First-principles data

| Crystal | Symmetry | Case | Method | min. optical phonon freq. at Γ (imag. as negative) [cm-1] |
|---|---|---|---|---|
| rutile TiO2 | P4_2/mnm | ε_biax = +2.25% in the (001) plane | MACE-MPA-0 (machine-learned potential) | -131.0 |